With optB88-vdW on rev-vdW-DF2 geometries, we obtain for an ordered monolayer of the thiol C6H6S (R-SH → RS* + ½ H2, R = phenyl) on bare WC(0001), ending in W (packing density 3.42 molecules/nm², 1 per supercell) (remark: this kind of calculation missed its lab check; such changes were mostly too negative; noisy by about 0.05 eV; a ring has leant over, and binds through its carbons) a change in work function on coating of -1.88 eV.

With G₀W₀@r2SCAN + r2SCAN relaxation energies, we obtain for the $\mathrm{Ir_{La}}$ defect in hexagonal La$_{2}$O$_{3}$ (P$\bar{3}$m1, No. 164) (remark: spin-orbit coupling matters here, and is left out; less sure for a partly filled d or f shell; r2SCAN misplaces the host's 4f levels; the host's gap may be too narrow; not converged with the cell's size; not checked against measurements) a transition level above valence band (-1/-2) of 3.19 eV.